| compound | space group | case | theory | remark | result |
|---|---|---|---|---|---|
| amorphous In-Ga-Zn oxide (In:Ga:Zn = 2:1:2) | - | In atom (bonded to 6 O; 3.86 Å from the defect) at an O vacancy holding one H (charge +1; as H on metal; the missing O was bonded to 2 Ga and 1 Zn; nearest metals Ga at 1.7 Å, Zn at 2.1 Å, Ga at 2.8 Å, Zn at 2.9 Å and In at 3.4 Å) | LAK on r2SCAN geometries | such values missed their lab check, which had only other elements; a learned potential made the glass; includes a lasting rearrangement of the glass | quadrupole coupling constant C_Q of ¹¹⁵In 199 MHz |
| gas-phase dissociative ionization e⁻ + YCl2(SMe) → YCl2 + SMe⁺ (rearranged) + 2 e⁻ | - | - | CCSD(T)//ωB97X-D3(BJ) | not checked against measurements | 0 K thermochemical limit for the reaction 11.65 eV |
| hydroxylated anatase TiO₂(001) surface (4.7 terminal OH/nm²) | - | surface Ti atom (bonded to 6 O; 1.4 Å below the adsorbate-free surface's top heavy atom) beside intact adsorbed HfI4, coverage 0.78 per nm² | PBEsol ΔSCF on r2SCAN+rVV10 geometries | its lab check passed, but had no case like this; the real surface's full reconstruction is left out; its calibration, in a metal, may not carry over; less sure, as electrons probably drifted into a level that the hole pulls down; less sure for a transition metal in a compound | BE(Ti 2p3/2) relative to E_vac of the surface prior to adsorption (single-line experimental calibration) 462.51 eV |
| non-crystalline In-Zn oxide of metal composition In:Zn = 1:1 | - | Zn atom (neighbours O at 1.91, 1.96 and 2.07 Å; H at 1.60 Å; nearest metal Zn at 2.82 Å; 1.6 Å from the defect) at an O vacancy with one H 2.3 Å away (charge -1; as H on metal; the missing O was bonded to 1 In and 3 Zn; the metals nearest to the vacant site are In at 1.5 Å, Zn at 1.7 Å, Zn at 1.9 Å, Zn at 2.4 Å and Zn at 3.4 Å) | LAK ΔSCF on r2SCAN geometries | not checked against measurements; a learned potential made the glass; it may ionize in a larger cell; metals trap two of the electrons, and in HSE06 such forms are almost never as stable as charge +1; without the cell's charged background, about 0.2 eV higher per unit of positive charge | Zn 2p core-level shift (CLS) from the mean Zn binding energy in the pristine film -0.17 eV |
| MoO₂Cl₂ on Ge(110) whose top Ge atoms each carry one H | - | coverage 0.74 per nm², intact | rev-vdW-DF2//r2SCAN+rVV10 | not checked against measurements | E_ads (negative for stable adsorption) -0.32 eV |
| step Al(CH₃CH(CH₂)CH₃)F₂* → AlF₂* + CH₃CH(CH₂)CH₃* on the Al/Ru-terminated RuAl(110) surface | - | - | r2SCAN+rVV10//rev-vdW-DF2 | this method puts whole depositions too far uphill; the slab's lower magnetic state isn't used | reaction energy for separately adsorbed reactants and products -0.34 eV |
| HfO₂/SiO₂/strained-Si₀.₇₅Ge₀.₂₅(001) stack (Si in-plane lattice parameter) | - | O atom (bonded to 2 Si at 1.62 Å with an angle of 148°; 3.3 Å from the defect's centre; 2.5 Å into the amorphous SiO2 from the Si0.75Ge0.25/SiO2 interface at the channel's upper face) at a Si dangling bond (backed by one Ge, one O and one Si) with added NH2 (charge 0; 0.3 Å into the amorphous SiO2 from the Si0.75Ge0.25/SiO2 interface at the channel's upper face) in a stack | HSE06 ΔSCF | atoms' shifts narrowly missed their lab check; one small model of the interface; the alloy is an ordered stand-in | ΔBE (O 1s, same atom, with defect minus without) 0.10 eV |
| 4H-SiC | P63mc | Si on C's site next to a vacancy of C, on the quasi-cubic site of C and the quasi-cubic site of C, net spin 0 μB at charge +2 and 1 μB at charge +1 | HISS | this method missed its lab check | double donor level (2+/1+) above E_v 1.56 eV; double donor level (2+/1+) below E_c 2.12 eV |